compound & space group & system & theory & remark & result \\
\hline
Zn₄Ag₈La & C2/m & - & r2SCAN+D3(BJ)+SOC & - & DOS within ~0.4 eV of E_F 0.393 states/eV per atom \\
PtSr₂H₆ & Cmce & (110)-oriented surface, 5.1 Å film & r2SCAN & - & electron affinity (EA) 1.72 eV \\
ScSH & P6̄m2 & (112̄0)-oriented surface, 8.7 Å film & HSE06 & - & electron affinity (EA) 3.30 eV \\
SnTi₂Ba₃O₉ & Cmm2 & neutral Ti monovacancy (V_Ti), 30-atom cell, from the pure elements & HSE06 & doubtful: it includes the strain energy of another functional's geometry & ΔE_f 16.16 eV \\
Zn₂CdS₃ & R3m & (112̄0)-oriented surface, 7.8 Å film & HISS & - & computed E_g 3.76 eV \\
Mg2YPd3 & P4/mmm & neutral Y vacancy, 24-atom cell, from the pure elements & PBEsol & - & ΔE_f 2.87 eV \\
Zr₃S₂Te₂Se₂ & P1 & - & r2SCAN+D3(BJ) & - & density 5.128 g/cc; average nearest-neighbour interatomic distance 2.660 angstrom; cell parameter a 6.599 angstrom; lattice parameter b 6.605 angstrom; lattice parameter c 7.340 angstrom; mean interatomic distance between selenium and its 3 nearest neighbouring atoms 2.694 angstrom \\
In₂Te & C2/m & (110)-oriented surface, 8.2 Å film & PBEsol & - & electron affinity (EA) 4.25 eV \\
Hg₃SnS₄ & P4̄3m & - & HSE06 & - & formation energy -0.19 eV atom⁻¹ \\
Ga₈Cu₃Pd₂ & Cmmm & substitutional Zn on the Ga site (Zn_Ga) (next to 4 Cu, 4 Ga and 2 Pd), 1 in 16 & SOGGA & doubtful: it includes the strain energy of another functional's geometry & substitution energy 0.13 eV \\
Ag₃CaSr₂ & P3̄m1 & (101̄0)-oriented surface, 13.9 Å film & r2SCAN & - & average nearest-neighbour interatomic distance 3.174 angstrom; film thickness t from the outermost nuclear positions 12.78 angstrom; minimum distance between any two atoms 3.026 angstrom \\
ScCaSe₂ & P4/nmm & (100)-oriented surface, 4.0 Å film & vdW-DF3-opt2 & - & workfunction 3.06 eV \\
HInO₂ & P2₁3 & substitutional Cd on the In site (Cd_In), 1 in 8 & GAM & - & total spin moment per cell 1 Bohr magnetons; highest spin moment of any atom 0.168 Bohr magnetons \\
InAg₃ & P6₃/mmc & (0001)-oriented surface, 9.5 Å film & r2SCAN & - & DOS within ~0.2 eV of E_F 0.343 states/eV per atom \\
RbO₄Br & Pnma & - & PBEsol+D3(BJ) & - & m_e* 0.77 mₑ \\
SnSe₅ & C2/m & two-dimensional (2D) nanosheet, 2 layers & TASK & - & E_vac − E_VBM 5.91 eV \\
VMoNb₂S₈ & P6̄m2 & substitutional P on the S site (P_S) (site 2 of 4), 1 in 24 & r2SCAN+D3(BJ) & - & substitution energy 1.84 eV \\
strontium stannate & Cmcm & (110)-oriented surface, 6.1 Å film & AM05 & doubtful: it includes the strain energy of another functional's geometry & specific surface energy 1.10 J m⁻² \\
V2W2CN3 & Fmm2 & - & HSE06 & - & DOS within ~0.4 eV of E_F 0.212 states/eV per atom \\
RhSnTe & P21/c & - & PBEsol & - & lowest zone-centre optic mode frequency (negative when imaginary) 62.37 1/cm \\
CBiO₃ & R3̄m & two-dimensional (2D) nanosheet, 2 layers & rev-vdW-DF2 & - & electron affinity (EA) 3.32 eV \\
Zr₂N₂O & I4/mmm & (100)-oriented surface, 10.0 Å film & LDA & - & electron affinity (EA) 3.04 eV \\
AuLaAs & P6₃/mmc & substitutional Si on the As site (Si_As), 1 in 8 & r2SCAN & - & cell parameter a 4.398 angstrom; lattice parameter c 8.559 angstrom; average of the 3 shortest interatomic distances from the doping site 2.401 angstrom; ΔV/V (per-atom volumes) -0.140 % \\
calcium squarate & I4₁/amd & (110)-oriented surface, 7.3 Å film & rVV10 & - & electron affinity (EA) 3.63 eV \\
Ag2B2MnO6 & R-3 & - & mBJ & - & highest spin moment of any atom 2.544 Bohr magnetons \\
Zr2TaSi2 & P4/mbm & (100) surface, 10.2 Å film & TM & - & workfunction 3.79 eV \\
Ga₂Mg & P6₃/mmc & (0001)-oriented surface, 13.6 Å film & r2SCAN+SOC & - & specific surface energy 1.45 J m⁻² \\
HfNi₂Ge₂ & I4/mmm & (100)-oriented surface, 7.6 Å film & HSE06 & - & DOS within ~0.2 eV of E_F 0.544 states/eV per atom \\
Zn₈Cu₃Sr₃ & Immm & - & SevenNet-l3i5 (machine-learned potential) & - & VRH shear modulus G 19.11 GPa; Hill-averaged Young's modulus 50.34 GPa; ν_VRH 0.317 \\
IrZrAs & P6̄m2 & (112̄0)-oriented surface, 10.8 Å film & rMS-RPBEl & doubtful: it includes the strain energy of another functional's geometry & specific surface energy 1.76 J m⁻² \\
BeGePAs & I2₁2₁2₁ & - & r2SCAN & - & cell parameter a 5.284 angstrom; lattice parameter b 5.298 angstrom; lattice parameter c 10.63 angstrom \\
Ga₆InSb₇ & P1 & neutral Ga monovacancy (V_Ga) (site 4 of 6), 28-atom cell, from the pure elements & PBEsol & - & ΔE_f 1.96 eV \\